First-principles data

At the harmonic transition-state theory on r²SCAN+rVV10//rev-vdW-DF2 level, the loss of one H atom from adsorbed BHBr2 to the Mo(111) surface, leaving BBr2* and H* (remark: the same calculation in rev-vdW-DF2 missed its lab check on barriers; only an estimate, as no saddle converged; a reactant or product has no intact minimum; further bonds break past the saddle) shows a log10 of the forward rate constant in s⁻¹ (200 °C) of 6.4, a log10 of the forward rate constant in s⁻¹ (300 °C) of 7.6, a log10 of the forward rate constant in s⁻¹ (400 °C) of 8.5 and a log10 of the reaction probability per collision from the gas (300 °C) of 0.0.
At the harmonic transition-state theory on RPBE//rev-vdW-DF2 level, the reaction RhCl(PF3)2* + Si* → Rh(PF3)2* + SiCl* on Rh(211) (remark: a bond is so stretched that an adsorbate may be little more than its pieces; the barrier may be far too high, as the path may not begin at the reactant's lowest pose; only an estimate, as no saddle converged; further bonds break past the saddle) shows a log10 of the forward rate constant in s⁻¹ (200 °C, per site at unit coverages) of 0.4, a log10 of the forward rate constant in s⁻¹ (300 °C, per site at unit coverages) of 2.5 and a log10 of the forward rate constant in s⁻¹ (400 °C, per site at unit coverages) of 4.0.
At the harmonic transition-state theory on r²SCAN+rVV10//rev-vdW-DF2 level, the reaction between adsorbed cyclo[C(C(CH3)2)CHCHC(CH3)CHCH] and adsorbed O that yields adsorbed cyclo[C(C(CH2)(CH3))CHCHC(CH3)CHCH] and OH on Ru(10-11) (remark: the same calculation in rev-vdW-DF2 missed its lab check on barriers) shows a log10 of the forward rate constant in s⁻¹ (200 °C, per site at unit coverages) of 1.4, a log10 of the forward rate constant in s⁻¹ (300 °C, per site at unit coverages) of 3.4, a log10 of the forward rate constant in s⁻¹ (400 °C, per site at unit coverages) of 4.7 and a log10 of the backward rate constant in s⁻¹ (300 °C, per site at unit coverages) of 1.9.
According to harmonic transition-state theory on r²SCAN+rVV10//rev-vdW-DF2, SiHF2(ads) → SiF2(ads) + H(ads) on C54-TiSi2(131) (Si/Ti termination, a < b < c) (remark: the same calculation in rev-vdW-DF2 missed its lab check on barriers) has a log10 of the forward rate constant in s⁻¹ (200 °C) of 7.0, a log10 of the forward rate constant in s⁻¹ (300 °C) of 8.2, a log10 of the forward rate constant in s⁻¹ (400 °C) of 9.0 and a log10 of the backward rate constant in s⁻¹ (300 °C, per site at unit coverages) of 9.1.
According to harmonic transition-state theory on r²SCAN+rVV10//rev-vdW-DF2, the reaction HCN* → CH* + N* on Co(0001) (remark: the same calculation in rev-vdW-DF2 missed its lab check on barriers) has a log10 of the forward rate constant in s⁻¹ (200 °C) of -4.9, a log10 of the forward rate constant in s⁻¹ (300 °C) of -1.8, a log10 of the forward rate constant in s⁻¹ (400 °C) of 0.4, a log10 of the backward rate constant in s⁻¹ (300 °C, per site at unit coverages) of 5.1 and a log10 of the reaction probability per collision from the gas (300 °C) of -0.8.
At the harmonic transition-state theory on optB88-vdW//rev-vdW-DF2 level, the reaction NH* → H* + N* on Ir(111) (remark: the same calculation in rev-vdW-DF2 missed its lab check on barriers) shows a log10 of the forward rate constant in s⁻¹ (200 °C) of 1.6, a log10 of the forward rate constant in s⁻¹ (300 °C) of 3.6, a log10 of the forward rate constant in s⁻¹ (400 °C) of 5.1 and a log10 of the backward rate constant in s⁻¹ (300 °C, per site at unit coverages) of 4.4.
According to harmonic transition-state theory on optB88-vdW//rev-vdW-DF2, the reaction SiCl3CH3* → CH3* + SiCl3* on Si-terminated tetragonal MoSi2(112) (remark: the same calculation in rev-vdW-DF2 missed its lab check on barriers; a lower path, on which other bonds change too, may exist) has a log10 of the forward rate constant in s⁻¹ (200 °C) of -5.9, a log10 of the forward rate constant in s⁻¹ (300 °C) of -2.8, a log10 of the forward rate constant in s⁻¹ (400 °C) of -0.6, a log10 of the backward rate constant in s⁻¹ (300 °C, per site at unit coverages) of -11.9 and a log10 of the reaction probability per collision from the gas (300 °C) of -14.5.
According to harmonic transition-state theory on RPBE//rev-vdW-DF2, the reaction Mo(HCl)N* → MoN* + HCl* on Mo/N-terminated β-Mo2N(001) has a log10 of the forward rate constant in s⁻¹ (200 °C) of 8.2, a log10 of the forward rate constant in s⁻¹ (300 °C) of 9.0, a log10 of the forward rate constant in s⁻¹ (400 °C) of 9.5 and a log10 of the backward rate constant in s⁻¹ (300 °C, per site at unit coverages) of 11.8.